First-principles data

Compound  System  Theory  Remark  ⁷¹Ga quadrupolar coupling constant C_Q [MHz]  Quadrupole asymmetry parameter η
low-density non-crystalline InGaZnO4 (mass density 4.75 g/cm³)  Ga atom (neighbours O at 1.81, 1.83 and 1.91 Å; H at 1.64 Å; nearest metal In at 3.14 Å; 1.64 Å from the defect) at an O vacancy holding two H (charge +2; as one H on metal and a hydroxyl; the missing O was bonded to 2 In and 1 Ga; nearest metals Ga at 1.7 Å, In at 2.0 Å, In at 2.4 Å, Ga at 3.3 Å and Zn at 3.8 Å)  HSE06 on r2SCAN geometries  such values missed their lab check; a learned potential made the glass  21.6  0.54
Ga2O3 (amorphous)  Ga atom (bonded to 5 O; 3.42 Å from the defect) at an O vacancy holding one H (charge -1; as H on metal; the missing O was bonded to 3 Ga; nearest metals Ga at 1.6 Å, Ga at 1.6 Å, Ga at 2.1 Å, Ga at 3.3 Å and Ga at 3.4 Å)  DFT-r2SCAN  such values missed their lab check; a learned potential made the glass; metals trap two of the electrons, and in HSE06 such forms are almost never as stable as charge +1  6.0  0.84